DFT results

Crystal, Symmetry, Method, Remark, Result
TaNi2Pt, I-4m2, r²SCAN, -, imaginary part of the interband dielectric function at 3 eV 27; imaginary part of the interband dielectric function at 5 eV 9.0
Ca6AlSb2, P-62m, r2SCAN+rVV10, "metallic, and in good metals electrons carry most of the heat", "bulk/shear modulus ratio 1.84; compressional wave velocity 4.59 km s⁻¹; shear sound velocity 2.58 km s⁻¹; Debye-averaged speed of sound 2.87 km s⁻¹; Debye temperature θD 271 K; κph,min 0.55 W/(m·K)"
Ta11Ga4, P2/m, r²SCAN, -, N(EF) including spin-orbit coupling 0.59 per eV per atom
Rh₅Sn₃, "Cmmm, #65", r²SCAN, -, cell volume per atom 16.0 Å³/atom